DFT results

Q: What does r2SCAN give for cubic Fe₂IrSi [F-43m, cubic]?
A: The spectral position of the reflectivity minimum is 400 nm and the reflectance at the dip is 38 %.

Task: estimate the r2SCAN result for orthorhombic TiFeCoNi [Pmmm, orthorhombic].
Answer: spectral position of the reflectivity minimum 420 nm and reflectance at the dip 58 %

Task: estimate the r2SCAN result for cubic CuAl₇ [Fm-3m, cubic].
Answer: spectral position of the reflectivity minimum 670 nm and reflectance at the dip 81 %

Task: estimate the r2SCAN result for Ba2PdPt4As3 [P-4m2].
Answer: spectral position of the reflectivity minimum 620 nm and reflectance at the dip 43 %

Q: What does r2SCAN give for ZrTi7N8 [Fm-3m]?
A: The spectral position of the reflectivity minimum is 420 nm and the reflectance at the dip is 10 %.

Q: What does r2SCAN give for hexagonal La₂Pd₂GeP [P-6m2, hexagonal]?
A: The spectral position of the reflectivity minimum is 520 nm and the reflectance at the dip is 34 %.

Task: estimate the r2SCAN result for tetragonal Sc₃CoRh₂ [P4/mmm, tetragonal].
Answer: spectral position of the reflectivity minimum 430 nm and reflectance at the dip 38 %

Task: estimate the r²SCAN+rVV10 result for KCd4Sb3 [R-3m].
Answer: spectral position of the reflectivity minimum 700 nm and reflectance at the dip 37 %

Q: What does r²SCAN+rVV10 give for orthorhombic Y₃MgC₃ [Pmma, orthorhombic]?
A: The spectral position of the reflectivity minimum is 550 nm and the reflectance at the dip is 31 %.

Task: estimate the r2SCAN result for orthorhombic Sc₄IrPt₃ [Pmmm, orthorhombic].
Answer: spectral position of the reflectivity minimum 420 nm and reflectance at the dip 20 %

Q: What does r2SCAN give for rhombohedral ScInO [R-3m, rhombohedral]?
A: The spectral position of the reflectivity minimum is 540 nm and the reflectance at the dip is 55 %.

Q: What does r2SCAN give for tetragonal Sc₄NiPd₃ [P4/mmm, tetragonal]?
A: The spectral position of the reflectivity minimum is 450 nm and the reflectance at the dip is 26 %.

Task: estimate the r2SCAN result for orthorhombic Ti₄PtC₂ [Cmcm, orthorhombic].
Answer: spectral position of the reflectivity minimum 570 nm and reflectance at the dip 44 %

Q: What does r2SCAN give for GdAg6O8Cl [Fm-3m]?
A: The spectral position of the reflectivity minimum is 630 nm and the reflectance at the dip is 16 %.

Q: What does r2SCAN give for monoclinic BaIrO₃ [C2/m, monoclinic]?
A: The spectral position of the reflectivity minimum is 570 nm and the reflectance at the dip is 14 %.

Task: estimate the r2SCAN result for hexagonal YCu₂Ga [P6₃/mmc, hexagonal].
Answer: spectral position of the reflectivity minimum 680 nm and reflectance at the dip 33 %

Task: estimate the r2SCAN result for tetragonal IrPd₃Al₄ [P4/mmm, tetragonal].
Answer: spectral position of the reflectivity minimum 480 nm and reflectance at the dip 28 %

Task: estimate the r2SCAN result for RuIr5Ga4 [P4/mmm].
Answer: spectral position of the reflectivity minimum 440 nm and reflectance at the dip 50 %

Task: estimate the r2SCAN result for orthorhombic Ba₃Ag₃Zn₈ [Immm, orthorhombic].
Answer: spectral position of the reflectivity minimum 510 nm and reflectance at the dip 52 %

Q: What does r2SCAN give for hexagonal GdPd₂Al₃ [P6/mmm, hexagonal]?
A: The spectral position of the reflectivity minimum is 490 nm and the reflectance at the dip is 36 %.

Task: estimate the r2SCAN result for tetragonal Sc₃MgZn₄ [I4/mmm, tetragonal].
Answer: spectral position of the reflectivity minimum 700 nm and reflectance at the dip 45 %

Q: What does r2SCAN give for monoclinic HfNiZn₁₁ [C2/m, monoclinic]?
A: The spectral position of the reflectivity minimum is 480 nm and the reflectance at the dip is 53 %.

Task: estimate the r2SCAN result for tetragonal Sc₃Pt₂Au [P4/mmm, tetragonal].
Answer: spectral position of the reflectivity minimum 450 nm and reflectance at the dip 16 %

Q: What does r2SCAN give for YAuSi3 [P2/m]?
A: The spectral position of the reflectivity minimum is 490 nm and the reflectance at the dip is 50 %.

Q: What does r²SCAN+rVV10 give for tetragonal Y₅Te₄S [I4/mmm, tetragonal]?
A: The spectral position of the reflectivity minimum is 420 nm and the reflectance at the dip is 19 %.

Q: What does r2SCAN give for PrRe4Si2 [Cmmm]?
A: The spectral position of the reflectivity minimum is 620 nm and the reflectance at the dip is 41 %.

Q: What does r2SCAN give for hexagonal Y₃Mg₃Pd₂Cu [P-62m, hexagonal]?
A: The spectral position of the reflectivity minimum is 410 nm and the reflectance at the dip is 47 %.

Task: estimate the r2SCAN result for tetragonal CrZn₂Al [P4/mmm, tetragonal].
Answer: spectral position of the reflectivity minimum 570 nm and reflectance at the dip 49 %

Q: What does r2SCAN give for HfRuPtGa [I-4m2]?
A: The spectral position of the reflectivity minimum is 550 nm and the reflectance at the dip is 47 %.

Task: estimate the r2SCAN result for hexagonal LaPtIn [P-62m, hexagonal].
Answer: spectral position of the reflectivity minimum 410 nm and reflectance at the dip 40 %

Task: estimate the r2SCAN result for orthorhombic Y₂ScZn [Imm2, orthorhombic].
Answer: spectral position of the reflectivity minimum 620 nm and reflectance at the dip 48 %

Q: What does r2SCAN give for tetragonal Cr₄Mn₅Al [P4/mmm, tetragonal]?
A: The spectral position of the reflectivity minimum is 600 nm and the reflectance at the dip is 41 %.